Simulation summary

compound  system  method  remark  result
reaction [SnCl₃(OH)(H₂O)₂] + Cl⁻ + H⁺ ⇌ [SnCl₄(H₂O)₂] + H₂O in aqueous solution  -  ωB97M-V/C-PCM//B3LYP-D4 with no outer waters and a literature proton hydration energy  not checked against measurements, and ωB97M-V/SMD's mean absolute error on binding constants is 8.1 log units  log10 of the equilibrium constant at 25 °C 0.9
bare (0001) face of ruthenium  reaction HfCp2Cl2 → C10H9Cl2Hf* + H* (by C-H scission; HfCp2Cl2 = dichlorobis(cyclopentadienyl)hafnium) at a full inhibitor layer of bis(dimethylamino)dimethylsilane (bound by SiMe2(NMe2)2 → SiC6H17N2* + ½ H2; 1.9 per nm²), simulation cell cross-section 1.57 nm²  optB88-vdW//r2SCAN+rVV10  not checked against measurements; the inhibitors move aside, over an unknown barrier  reaction energy (from the separated reactants to the adsorbed products) 0.15 eV
bare (111) surface of Cu₂O  ordered monolayer of the thiol C11H25NS (R-SH → RS* + H*, R = 11-aminoundecyl, H* on a surface anion), packing density 4.84 molecules/nm², 3 per supercell  rev-vdW-DF2  not checked against measurements; a non-stoichiometric surface may be more stable; the molecules pull a cation off the surface, and may etch it  reaction energy per molecule (from the uncoated surface and the gas, negative if favourable) -2.64 eV; reaction energy per area (from the uncoated surface and the gas, negative if favourable) -12.8 eV/nm²
Al_Hf in the Pt(111)/a-HfO₂/Pt(111) stack  distance to the outermost electrode plane 9.0 Å, interface 2, in am-HfO₂, coordination 7 O, sheet density 9.9×10¹³ cm⁻²  hybrid DFT (HSE06)  one site in one model; the defect moves or rebonds away from this site; includes a wider rearrangement of the stack; run without spin; a hybrid's energy for a metal is a doubtful reference; not checked against measurements  formation energy at the electrode's Fermi level (against fcc Al and hcp Hf) 3.97 eV